formula & space group & theory & bulk modulus B$_0$ [GPa] \\
\hline
η-Mn3N2 & I4/mmm & r2SCAN & 138 \\